Computed values

At the DFT-r2SCAN level, Hf2IrB2 [P4/mbm] shows an ε<sub>1</sub> at 633 nm of 2.3 and an ε″(633 nm) of 18.